* β-silicon nitride (space group P6_3/m), vacancy-germanium pair (v_Si–Ge_Si), charge -1, spin 1/2, about C1 symmetry, nucleus: N with 3 Si at 1.74 to 1.75 Å, 2.6 Å from the atom with the most spin: DFT-HSE06 principal ¹⁴N hyperfine value (smallest in size) 6.08 MHz, principal ¹⁴N hyperfine value (middle in size) 6.16 MHz, principal ¹⁴N hyperfine value (largest in size) 21.7 MHz, core-polarization part of the isotropic ¹⁴N hyperfine coupling -4.93 MHz